DFT results

Q: What does DFT-r2SCAN give for W in Im-3m (uniaxial strain ⊥ (110), zero transverse strain) (remark: past the first instability in r2SCAN)?
A: The spacing of the W-W neighbours stretched most by the load at 24% strain in tension is 3.197 Å, the spacing of the W-W neighbours stretched most by the load at 27% strain in tension is 3.255 Å, the spacing of the W-W neighbours stretched most by the load at 30% strain in tension is 3.314 Å and the spacing of the W-W neighbours stretched most by the load at 33% strain in tension is 3.373 Å.